Simulation summary

formula, symmetry, system, method, remark, density of states within about 0.4 eV of the Fermi energy [states/eV per atom]
Ti5V7, P-3m1, -, DFT-r2SCAN, -, 1.921
RhPt4Pd7, P-3m1, "Au substituting for Pt (site 2 of 2), 25% Au", DFT (LDA), -, 1.578
Y3Si2, P4/mbm, "La replacing Y (La_Y) (4-fold site), 1 in 18", DFT-r2SCAN, -, 0.770
La2Zn3GaGe4, P-4m2, "neutral Zn-on-La antisite, 30-atom cell", rMS-RPBEl, -, 0.304
Pd2Au12AlIn, Cmmm, -, DFT (LDA), -, 0.325
HfRhPdSn, F-43m, "neutral Sn-site vacancy (V_Sn), 32-atom cell", DFT-r2SCAN, -, 0.532
W4Ni11Pt, I-42m, -, r2SCAN+SOC, -, 0.359
Mo2P3, Amm2, -, r2SCAN+D3(BJ)-ATM, -, 0.204
SnGe11, C222, "neutral Ge interstitial, 24-atom cell", DFT-HSE06, -, 0.255
orthorhombic RuB2, -, "Mo replacing Ru (Mo_Ru), 1 in 8", DFT-r2SCAN, "doubtful: the average over energy may be far from the value at the Fermi level itself, and can even change the other way", 0.188
Au13Cu3, Amm2, "neutral Au-site vacancy (V_Au) (site 2 of 7), 32-atom cell", DFT-PBEsol, -, 0.281
ordered Sn0.3125Ge0.375Si0.3125, P3m1, "neutral Ge-site vacancy (V_Ge) (site 1 of 6), 64-atom cell", DFT-r2SCAN, -, 0.135
Zr3Pt2PdZn3, P31m, -, DFT-PBEsol, -, 0.615
HfZrCTe, P63mc, -, MS-PBEl, -, 0.256
trigonal BaSi2, -, "neutral C in an interstitial position (C_i), 27-atom cell", r2SCAN+D4, -, 0.336
BaRhCu2, R3m, "neutral Ba vacancy, 32-atom cell", DFT-PBEsol, "doubtful: the average over energy may be far from the value at the Fermi level itself, and can even change the other way", 0.562